According to r2SCAN+rVV10, a bilayer of GaSe-type GaInSe2 (Se-In-Ga-Se from the bottom) on ZrSe2 in AbC CbbC stacking (sites lettered from the bottom, anions in capitals, strained to a common lattice) (remark: not checked against measurements) has an energy relative to AbC AccA stacking of 75.89 meV per unit cell, a vertical separation between the closest atomic planes of neighboring layers of 3.745 Å and an electrostatic potential jump from the vacuum below to the vacuum above of 375.2 mV. At the DFT (LDA) level, an antiparallel bilayer of GaSe-type AlSe on SnS2 in AbC CbbC stacking (stacking listed bottom to top, anions in uppercase, layers strained to a common in-plane lattice constant) (remark: not checked against measurements) shows an energy relative to AbC AccA stacking of 65.44 meV per unit cell, a vertical separation between the closest atomic planes of neighboring layers of 3.709 Å and an electrostatic potential jump from the vacuum below to the vacuum above of 37.7 mV. At the r2SCAN+rVV10 level, an antiparallel bilayer of GaSe-type InS on ZrSe2 with its upper layer shifted 7/12 of the cell's long diagonal from AbC CbbC stacking (letters read from the bottom, capitals for anions, all layers strained to one lattice, AbC AccA stacking at 1/3) (remark: not checked against measurements) shows an energy relative to AbC AccA stacking of 18.78 meV per unit cell, a vertical separation between the closest atomic planes of neighboring layers of 3.186 Å and an electrostatic potential jump from the vacuum below to the vacuum above of -30.9 mV. According to HSE06-D3(BJ) on r2SCAN+rVV10 geometries, a bilayer of GaSe-type GaInS2 (S-In-Ga-S from the bottom) on PtSe2 midway between AbC AccA and AbC BaaB stacking (stacking listed bottom to top, anions in uppercase, layers strained to a common in-plane lattice constant) (remark: not checked against measurements; sensitive to the layer spacing, which this method didn't relax) has an energy relative to AbC AccA stacking of 30.47 meV per unit cell. According to r2SCAN+rVV10, an antiparallel bilayer of GaSe-type AlSe on ZrS2 with its upper layer shifted 1/6 of the cell's long diagonal from AbC CbbC stacking (letters read from the bottom, capitals for anions, all layers strained to one lattice, AbC AccA stacking at 1/3) (remark: not checked against measurements) has an energy relative to AbC AccA stacking of 41.17 meV per unit cell, a vertical separation between the closest atomic planes of neighboring layers of 3.506 Å and an electrostatic potential jump from the vacuum below to the vacuum above of 129.7 mV. According to DFT (LDA), a bilayer of GaSe-type GaInS2 (S-In-Ga-S from the bottom) on SnSe2 in AbC CbbC stacking (sites lettered from the bottom, anions in capitals, strained to a common lattice) (remark: not checked against measurements) has an energy relative to AbC AccA stacking of 65.06 meV per unit cell, a vertical separation between the closest atomic planes of neighboring layers of 3.615 Å and an electrostatic potential jump from the vacuum below to the vacuum above of 330.5 mV. According to DFT (LDA), a bilayer of GaSe-type GaInSe2 (Se-In-Ga-Se from the bottom) on SnSe2 in AbC CbbC stacking (sites lettered from the bottom, anions in capitals, strained to a common lattice) (remark: not checked against measurements) has an energy relative to AbC AccA stacking of 79.08 meV per unit cell, a vertical separation between the closest atomic planes of neighboring layers of 3.671 Å and an electrostatic potential jump from the vacuum below to the vacuum above of 270.3 mV.